Within r²SCAN, orthorhombic CNiTh₂ (Cmcm) is found to have a volume of 20.1 Å³/atom.
Within r²SCAN, orthorhombic ErHf₂Sn (Cmcm) is found to have a volume of 24.8 Å³/atom.